DFT results

compound  system  functional  remark  infrared intensity (per cell, field normal to the surface) [km/mol]
low-cristobalite SiO2(101) (single-silanol coverage: 4.9 nm⁻²)  band of the antisymmetric Si-O stretch of O bonded to two Si (one mode per cell) at the reacting site after the step O-H* + SiMe2(NMe2)2 → O-SiMe(NMe2)2* + CH4, 1.6 nm² supercell  rev-vdW-DF2  not checked against measurements; the product may have lower forms  98